First-principles data

Within DFT-HSE06, As substituting for O in ZnO (F-43m) (1 in 16) (remark: doubtful: it includes the strain energy of another functional's geometry) is found to have a substitution energy of 5.71 eV.
Within DFT-r2SCAN, a neutral Y vacancy defect (v_Y) (next to 12 Fe, 3 Nb and 1 Y) in Y3NbFe8 (Cm, No. 8) (36-atom supercell, referenced to the pure elements) is found to have a formation energy of 3.20 eV.